Simulation summary

BaAg2Al (space group P63/mmc)
functional: v2-sregTM
DOS near EF (about ±0.2 eV): 0.573 states/eV per atom

D022 TaNi3 (space group I4/mmm), (100) surface, 5.4 Å film
functional: r²SCAN
DOS near EF (about ±0.2 eV): 1.070 states/eV per atom

Nb4SiBi2, (100)-oriented film, ~10 Å thick, indexed on the ordered crystal's axes
functional: r²SCAN
DOS near EF (about ±0.2 eV): 0.719 states/eV per atom

(100) TiNi2Al5 surface (space group I4/mmm), 3.9 Å thick film
functional: SG4
DOS near EF (about ±0.2 eV): 0.835 states/eV per atom

(10-10) Ti2Cu3Al surface (space group P63/mmc), 4.3 Å thick film
functional: r²SCAN
DOS near EF (about ±0.2 eV): 0.684 states/eV per atom
spin polarization near the Fermi level: 31.31 %
largest atomic spin magnetic moment: 1.264 μ_B

Ca3Zn2Si4 (space group C2/m), (010) surface, 4.1 Å film
functional: SOGGA
DOS near EF (about ±0.2 eV): 0.651 states/eV per atom

(11-20) Sr2RhGa surface (space group R3m), 10.7 Å thick film
functional: vdW-DF-cx
DOS near EF (about ±0.2 eV): 0.685 states/eV per atom

Ta3Mo (space group P4/nmm), (001) surface, 13.0 Å film
functional: r²SCAN
DOS near EF (about ±0.2 eV): 0.749 states/eV per atom

(100) MnCo surface (space group Pmma), 9.7 Å thick film
functional: LDA
DOS near EF (about ±0.2 eV): 1.325 states/eV per atom

YHfP2 (space group R-3m), (11-20) surface, 5.7 Å film
functional: PBEsol
DOS near EF (about ±0.2 eV): 0.411 states/eV per atom

(101) Rh5Zn4Si surface (space group P4/mmm), 11.6 Å thick film
functional: HSE06
DOS near EF (about ±0.2 eV): 0.296 states/eV per atom

(110) Pd5Au4Bi surface (space group P4/mmm), 9.5 Å thick film
functional: HISS
DOS near EF (about ±0.2 eV): 0.237 states/eV per atom

Nb2IrPd, (110) film, about 8 Å thick, with V for the outermost Nb
functional: HSE06
DOS near EF (about ±0.2 eV): 0.489 states/eV per atom

ordered LaIn0.5Ga0.5 (space group Fm-3m)
functional: r²SCAN
DOS near EF (about ±0.2 eV): 0.490 states/eV per atom
mean Fermi speed: 4.209 10⁵ m/s

(10-10) Mg5Y surface (space group R32), 4.8 Å thick film
functional: HSE06
DOS near EF (about ±0.2 eV): 0.669 states/eV per atom

(111) SrTl3 surface (space group Pm-3m), 16.9 Å thick film
functional: optB88-vdW
remark: doubtful: the cells may differ in a second way, such as a distortion that only some of them made, so their differences needn't come from the stated change
DOS near EF (about ±0.2 eV): 0.657 states/eV per atom

Ti2NiAl (space group I4/mmm), (100) surface, 4.1 Å film
functional: optPBE-vdW
DOS near EF (about ±0.2 eV): 1.082 states/eV per atom

(001) CoNi surface (space group C2/m), 3.8 Å thick film
functional: PBEsol
DOS near EF (about ±0.2 eV): 1.473 states/eV per atom
spin polarization near the Fermi level: -78.35 %
largest atomic spin magnetic moment: 1.752 μ_B

Zr3Te (space group P4/mmm), (110) surface, 10.5 Å film
functional: r2SCAN+D3(BJ)-ATM
DOS near EF (about ±0.2 eV): 0.994 states/eV per atom

(100) HfNb2VC4 surface (space group I4/mmm), 6.6 Å thick film
functional: HSE06
DOS near EF (about ±0.2 eV): 0.305 states/eV per atom

RhPt2Bi4, (001)-oriented film, ~12 Å thick, indexed on the ordered crystal's axes
functional: r²SCAN
DOS near EF (about ±0.2 eV): 0.573 states/eV per atom

(10-11) Pt3Zn2 surface (space group R-3m), 9.7 Å thick film
functional: r²SCAN
DOS near EF (about ±0.2 eV): 0.544 states/eV per atom

(10-11) Ta12Cr surface (space group R-3m), 13.8 Å thick film
functional: PBEsol
DOS near EF (about ±0.2 eV): 1.035 states/eV per atom

(110) Pt5Ni4Cu surface (space group P4/mmm), 7.6 Å thick film
functional: r2SCAN+rVV10
DOS near EF (about ±0.2 eV): 0.841 states/eV per atom
spin polarization near the Fermi level: -48.23 %
largest atomic spin magnetic moment: 1.162 μ_B

(001) SrPd4Si2 surface (space group P42/mnm), 3.8 Å thick film
functional: PBEsol
remark: doubtful
DOS near EF (about ±0.2 eV): 0.706 states/eV per atom

(010) Ag5In2Sn2 surface (space group P-1), 10.1 Å thick film
functional: optPBE-vdW
remark: doubtful
DOS near EF (about ±0.2 eV): 0.274 states/eV per atom

(110) NiAl5 surface (space group P4/mmm), 5.9 Å thick film
functional: LDA
remark: doubtful
DOS near EF (about ±0.2 eV): 0.480 states/eV per atom

Mo2RuNi, (100)-oriented film, thickness ≈ 8 Å, indexed as {110} in the underlying tetragonal cell, Pt substituted for the outermost Ni
functional: PBEsol
DOS near EF (about ±0.2 eV): 0.909 states/eV per atom

(110) CrNi4 surface (space group I4/m), 11.7 Å thick film
functional: r²SCAN
DOS near EF (about ±0.2 eV): 1.369 states/eV per atom

(110) MgAuIn surface (space group F-43m), 6.8 Å thick film
functional: r2SCAN+SOC
DOS near EF (about ±0.2 eV): 0.538 states/eV per atom

(10-10) FePt2 surface (space group P-62m), 19.1 Å thick film
functional: r²SCAN
DOS near EF (about ±0.2 eV): 0.621 states/eV per atom
spin polarization near the Fermi level: -55.78 %
largest atomic spin magnetic moment: 3.465 μ_B

(10-10) NiCu2 surface (space group P-3m1), 10.8 Å thick film
functional: r2SCAN+rVV10
DOS near EF (about ±0.2 eV): 0.652 states/eV per atom